DFT results

## Zn2Sn2Sb3P (C2), N_i
r²SCAN+rVV10 results
binding energy of one added N atom: -1.74 eV
volume that one added N atom takes up: 12.3 Å³
change of the cell's net moment with one N atom added: 1 μB

## orthorhombic perovskite LaInO3, N_i
DFT-r2SCAN results
binding energy of one added N atom: -4.40 eV
volume that one added N atom takes up: 12.1 Å³
change of the cell's net moment with one N atom added: 1 μB

## Hf3Pd12Hg (P4/mmm), interstitial N
DFT-r2SCAN results
binding energy of one added N atom: -1.26 eV
volume that one added N atom takes up: 9.3 Å³
change of the cell's net moment with one N atom added: 0.00 μB

## Ti3RhN (Cmcm), N_i
DFT-r2SCAN results
binding energy of one added N atom: 1.31 eV
volume that one added N atom takes up: 4.0 Å³
change of the cell's net moment with one N atom added: 0.00 μB